Calculated properties

[optB88-vdW] KLiH2Te2 (Pm): hole mass (harmonic mean over directions) = 0.790 m_e
[PBEsol] Ag3Cu3SnSb (Pmm2): longest distance from Ag to its first shell of neighbours = 3.070 Å